{"formula": "Ga-Zn-O in the amorphous phase (Ga:Zn at. ratio 1:1)", "case": "O atom (bonded to 2 Ga and 1 Zn; 3.32 Å from the defect) at an O vacancy holding two H (charge 0; as two H on metals; the missing O was bonded to 1 Ga and 2 Zn; nearest metals Ga at 1.8 Å, Zn at 2.0 Å, Zn at 2.1 Å, Zn at 2.8 Å and Zn at 3.7 Å)", "xc": "r²SCAN", "remark": "such values missed their lab check; a learned potential made the glass", "¹⁷O C_Q [MHz]": -4.43, "EFG tensor asymmetry": 0.75}
{"formula": "In-Ga-O in the amorphous phase (In:Ga at. ratio 1:5)", "case": "O atom (bonded to 1 In and 2 Ga; 2.82 Å from the defect) at an O vacancy (charge 0; the missing O was bonded to 1 In and 2 Ga; nearest metals In at 1.4 Å, Ga at 1.5 Å, Ga at 2.5 Å, In at 3.4 Å and Ga at 3.6 Å)", "xc": "LAK on r2SCAN geometries", "remark": "such values missed their lab check; a learned potential made the glass", "¹⁷O C_Q [MHz]": 4.65}